DFT results

According to PBEsol, Zr₂Rh (space group I4/mmm, No. 139) has a mass per unit volume of 8.45 g cm⁻³, a formation energy with respect to competing phases of -10 meV atom⁻¹ and an electronic DOS g(EF) of 0.79 per eV per atom. According to r2SCAN, In2GeTe (space group I-42d) has a mass per unit volume of 5.45 g cm⁻³ and a cohesive energy of 2.98 eV/atom.